Computed values

We ran DFT-HSE06 on the Si-Ti pair (Si_{Hf}–Ti_{Hf}) in monoclinic hafnium dioxide (charge -1, spin 1/2, about C1 symmetry, nucleus: Si with 4 O at 1.65 to 1.73 Å and 1 Ti at 2.83 Å, part of the defect, 2.83 Å from the atom with the most spin) and found that its net spin within the atom's Voronoi cell is 0.001 electrons and its PAW-sphere s spin population of the atom is 0.001 electrons.
When perovskite BaTiO3 with 2 Sr for Ba and 2 Zr for Ti in 8 formula units (one quasi-random cell, stress-free, space group Cm, pseudocubic axes a ≤ b ≤ c) is calculated with DFT-PBEsol (remark: the same calculation in PBEsol on the r2SCAN+rVV10 structure missed its lab check), the electronic dielectric constant along a is 5.58, the ε_∞ (E ∥ b) is 5.58 and the ε_∞ along c is 5.27.
When the Al-Y pair (Al_{Hf}–Y_{Zr}) in ordered Hf0.5Zr0.5O2 (Pc, monoclinic) (polar orthorhombic phase, Hf and Zr in alternate (001) planes, charge -1, spin 1/2, about C1 symmetry, nucleus: Zr with 7 O at 2.00 to 2.31 Å, 3.2 Å from the atom with the most spin) is calculated with DD-PBE0 on HSE06 geometries (remark: this charge is never the stable one; the isotropic part is numerically unsure by about 3 MHz; the isotropic part lacks core polarization), the a_iso(⁹¹Zr) is 1.53 MHz.
We ran HSE06 on r2SCAN geometries on an O atom (bonded to 1 In and 2 Zn; 3.12 Å from the defect) at an O vacancy holding one H (charge -1; as H on metal; the missing O was bonded to 1 In and 2 Zn; nearest metals Zn at 1.8 Å, In at 2.4 Å, Zn at 2.4 Å, In at 3.4 Å and Zn at 3.7 Å) in amorphous ternary oxide containing indium and zinc in a mole ratio of 1 to 1 (remark: such values missed their lab check; a learned potential made the glass; it may ionize in a larger cell; metals trap two of the electrons, and in HSE06 such forms are almost never as stable as charge +1) and found that its C_Q (e²qQ/h) of ¹⁷O is -3.55 MHz.